monoclinic HfO2 (P21/c), Nb on Hf's site next to Si on Hf's site, charge 0, spin 1/2, about C1 symmetry, nucleus: Hf with 7 O at 2.06 to 2.24 Å, 3.42 Å from the atom with the most spin / hybrid DFT (HSE06) (remark: hardly checked against measurements for such a metal; the isotropic part lacks core polarization) / A_iso(¹⁷⁷Hf) 19.9 MHz / ¹⁷⁷Hf dipolar HFC A_dip (A∥ = A_iso + 2A_dip) -0.43 MHz